- MgGa₂Te₄ in I422, at 6 GPa: PBEsol R(589 nm) 49.34 %, refractive index at a wavelength of 589 nm 4.840, extinction coefficient at 589 nm 2.029, refractive index at a wavelength of 193 nm 1.185, extinction coefficient at 193 nm 2.443
- GeBi₂Te₄ in R3̄m: SCAN+rVV10 (remark: doubtful: it includes the strain energy of another functional's geometry) enthalpy of formation -0.12 eV/atom [observed: formation enthalpy -114 kJ/mol, or -0.169 eV/atom]
- Pt₅NiPdSi₂ in I4̄m2, +0.5% biaxial strain in the (001) plane: PBEsol calculated band-gap energy 0.00 eV
- MoRh in Cmmm: LAK DOS near E_F (about ±0.2 eV) 0.833 states/eV per atom, avg. Fermi velocity v_F 3.766 10⁵ m/s
- Mg₂Sc₂Cu in I4/mmm: PBEsol lattice parameter a 3.250 Å, lattice constant c 19.22 Å, density 3.305 g/cm³, average nearest-neighbor distance 2.900 Å
- ScBiO₄ in Cmmm, +0.5% biaxial strain in the (010) plane: PBEsol median optical transition energy E_med 5.462 eV, energy difference ΔE with respect to the unstrained lattice 0.732 meV per atom, average of the two in-plane principal stresses (tension taken as positive) 2.161 GPa
- WTi₂Ge₃ in Amm2: PBEsol volume per atom 15.4 Å³/atom
- CaBe2Ge2-type YIr₂Si₂, -2.4% uniaxial strain along [001]: PBEsol DOS near E_F (about ±0.2 eV) 0.474 states/eV per atom, energy difference ΔE with respect to the unstrained lattice 5.711 meV per atom, uniaxial stress σ (positive in tension) -4.687 GPa
- YGa₂ in I4₁/amd: PBEsol K_0 84 GPa
- RuAgF6 in P-31c, at 20 GPa: r2SCAN (remark: doubtful) harmonic mean of the directional hole effective masses 0.911 m0
- Mg₃Al₂SiO₈ in Cm, +0.5% biaxial strain in the (010) plane: HLE16 harmonic mean of the directional hole effective masses 3.618 m0
- Ca₂SiSe₄ in Cmmm: PBEsol enthalpy of formation -1.19 eV/atom